Computed values

r²SCAN run on LaHfFe10 (Pmmm) finished: g(E_F) = 0.65 per eV per atom
r2SCAN + SOC run on CaTi2SnO6 (Amm2) finished: energy separation of the spin-split valence bands = 0.00 meV, spin-orbit-induced spin splitting in the conduction band = 0.00 meV
r2SCAN+U run on Mg14NiVO16 (P4/mmm) finished: magnetization M = 0.00 μ_B/atom
r²SCAN run on Sr4NiZn3 (Pmm2) finished: average Bader volume of Sr = 24.5 Å^3, average Bader volume of Ni = 33.9 Å^3, average Bader volume of Zn = 35.8 Å^3
r2SCAN+rVV10 run on Sb(CH3)(N3)2 (P-1) finished: 5s orbital population per Sb atom (occupied states) = 1.7, occupied Sb 5s band centre relative to the VBM = -7.24 eV, 5p orbital population per Sb atom (occupied states) = 2.0, occupied Sb 5p band centre relative to the VBM = -3.54 eV, 2p orbital population per C atom (occupied states) = 3.6, occupied C 2p band centre relative to the VBM = -4.27 eV
r2SCAN+rVV10 run on BaSr2CaSe4 (P2/m) finished: elastic constant C46 = 11.4 GPa
r2SCAN+rVV10 run on La6Ge2Te3Se (C2/m) (remark: metallic, and in good metals electrons carry most of the heat) finished: K/G = 1.78, speed of longitudinal sound waves = 4.15 km/s, speed of sound (transverse waves) = 2.35 km/s, average acoustic velocity = 2.61 km/s, Debye temperature = 245 K, κ_min = 0.49 W/mK
r²SCAN run on AgCu2F6 (P2_1/c) finished: elastic constant C46 = -14.1 GPa
r2SCAN+rVV10 run on KAg2BiCl6 (R3) finished: average Bader volume of K = 21.1 Å^3, average Bader volume of Ag = 19.9 Å^3, average Bader volume of Bi = 21.0 Å^3, average Bader volume of Cl = 31.1 Å^3
r2SCAN+U run on BiSnMoO6 (P42nm) finished: elastic constant C11 = 223 GPa, elastic constant C12 = 160 GPa, elastic constant C13 = 121 GPa, elastic constant C33 = 313 GPa, elastic constant C44 = 57.1 GPa, elastic constant C66 = 162 GPa
r²SCAN run on Pd8BiTe2 (Cm) finished: DOS at E_F with SOC = 0.47 per eV per atom
r²SCAN run on Y3Sc5S8 (R-3m) finished: V_zz(Y) = -0.29 ×10²¹ V/m², electric field gradient asymmetry η at the yttrium nucleus = 0.78
r²SCAN run on Zr2CrFe3 (P6_3/mmc) finished: CIE L* = 81, a* coordinate in CIELAB color space = 1, CIELAB b* = 1, C* (CIELAB color) = 1
r²SCAN run on YMg14Ga (P-6m2) finished: interband ε_2 at 0.5 eV = 170, interband ε_2 at 0.75 eV = 112, interband ε_2 at 1 eV = 73, interband ε_2 at 1.25 eV = 42, interband ε_2 at 1.5 eV = 27, interband ε_2 at 2 eV = 14
r2SCAN+rVV10 run on Y4PTe2Se (P2/m) (remark: metallic, and in good metals electrons carry most of the heat) finished: K/G = 1.64, speed of longitudinal sound waves = 4.89 km/s, speed of sound (transverse waves) = 2.83 km/s, average acoustic velocity = 3.14 km/s, Debye temperature = 316 K, κ_min = 0.67 W/mK
r²SCAN run on Dy4Ir7Ge6 (Im-3m) finished: elastic constant C11 = 300 GPa, elastic constant C12 = 111 GPa, elastic constant C44 = 115 GPa
HSE run on Eu2(CN2)Br2 (C2/m) finished: theoretical E_g = 3.07 eV
r²SCAN run on TaCu (Pmmn) finished: Ta 5d projected DOS at the Fermi level (states/eV per Ta atom) = 0.65, Cu 3d projected DOS at the Fermi level (states/eV per Cu atom) = 0.089
r²SCAN run on Hf2ZrNiPt2Al3 (Amm2) finished: avg. Bader charge (Hf) = 1.73 e, avg. Bader charge (Zr) = 1.67 e, avg. Bader charge (Ni) = -3.17 e, avg. Bader charge (Pt) = -3.01 e, avg. Bader charge (Al) = 1.35 e
r²SCAN run on CuAgIn2 (Amm2) finished: 3d orbital population per Cu atom (occupied states) = 9.8, Cu 3d-band center vs. E_F (occupied states) = -3.01 eV, 4d orbital population per Ag atom (occupied states) = 9.7, Ag 4d-band center vs. E_F (occupied states) = -5.56 eV, 5s orbital population per In atom (occupied states) = 1.3, In 5s-band center vs. E_F (occupied states) = -5.19 eV
r²SCAN run on MnIr7 (Fm-3m) finished: reflectance at a wavelength of 450 nm = 70 %, reflectance at a wavelength of 550 nm = 70 %, reflectance at a wavelength of 633 nm = 74 %, reflectance at a wavelength of 650 nm = 74 %
r²SCAN run on RuCuAl (Cmmm) finished: reflectance at a wavelength of 450 nm = 53 %, reflectance at a wavelength of 550 nm = 56 %, reflectance at a wavelength of 633 nm = 57 %, reflectance at a wavelength of 650 nm = 56 %
r²SCAN run on PtAs2 (Pnnm) finished: average Bader volume of Pt = 19.6 Å^3, average Bader volume of As = 18.2 Å^3
r2SCAN+rVV10 run on CoRh2Te6 (C2/m) finished: elastic constant C44 = 18.1 GPa, elastic constant C55 = 20.5 GPa, elastic constant C66 = 34.3 GPa, elastic constant C15 = 6.5 GPa, elastic constant C25 = 16.9 GPa, elastic constant C35 = 18.0 GPa